crystal & space group & system & functional & result \\
\hline
trigonal MgZn$_2$O$_3$ & P3m1 & (0001) in-plane biaxial strain of +2.4%, no out-of-plane cell relaxation & PET-MAD-S 1.6 (machine-learned potential) & total energy per atom referenced to zero strain 13.09 meV per atom; direction-averaged in-plane stress σ$_{ip}$ (positive for tension) 7.078 GPa \\
hexagonal Sc$_2$GaAlO$_6$ & P$\bar{6}$m2 & -0.75% [1$\bar{1}$00] uniaxial strain & SevenNet-l3i5 (machine-learned potential) & total energy per atom referenced to zero strain 0.372 meV per atom; σ (uniaxial, tension positive) -1.447 GPa \\
trigonal Y$_3$C$_2$Br & P$\bar{3}$m1 & ε$_{biax}$ = -0.75% in the (0001) plane & DFT (LDA) & total energy per atom referenced to zero strain 1.565 meV per atom; direction-averaged in-plane stress σ$_{ip}$ (positive for tension) -1.761 GPa \\
tetragonal SnSiO$_4$ & I4$_1$md & +1% [001] uniaxial strain & MACE-MPA-0 (machine-learned potential) & total energy per atom referenced to zero strain 1.320 meV per atom; σ (uniaxial, tension positive) 4.066 GPa \\